InGaZnO$_4$ (amorphous, low density, 4.75 g/cm³), O atom (bonded to 1 In, 1 Ga and 1 Zn; 2.64 Å from the defect) at an O vacancy holding one H (charge +1; as H on metal; the missing O was bonded to 2 Ga and 1 Zn; nearest metals Zn at 2.0 Å, Ga at 2.5 Å, Ga at 3.3 Å, In at 3.6 Å and In at 3.7 Å)
functional: r2SCAN meta-GGA
remark: such values missed their lab check; a learned potential made the glass; includes a lasting rearrangement of the glass
¹⁷O quadrupole coupling constant (C_Q): 5.40 MHz
η (EFG): 0.81